monoclinic zirconium dioxide [P21/c], substitutional Ge impurity at the Zr site paired with a substitutional C impurity at the O site (GeZr–CO), charge +1, spin 1/2, on the O site with 4 Zr at a mean 2.21 Å, about C1 symmetry, nucleus: Zr with 7 O at 2.01 to 2.43 Å, 3.39 Å from the atom with the most spin | HSE06 (remark: this charge is never the stable one; the isotropic part is numerically unsure by about 3 MHz; the isotropic part lacks core polarization) | isotropic ⁹¹Zr hyperfine coupling a: -5.83 MHz
ordered Hf0.5Zr0.5O2 [Pc], substitutional W impurity at the Hf site paired with a substitutional Si impurity at the Hf site (WHf–SiHf), polar orthorhombic phase, Hf and Zr in alternate (001) planes, charge -1, spin 3/2, about C1 symmetry, nucleus: Zr with 7 O at 2.05 to 2.28 Å, 3.42 Å from the atom with the most spin | r2SCAN on HSE06 geometries (remark: hardly checked against measurements for such a metal; the isotropic part is numerically unsure by about 3 MHz; the isotropic part lacks core polarization; in a test radical the isotropic part was over 25% off the all-electron value) | isotropic ⁹¹Zr hyperfine coupling a: -3.69 MHz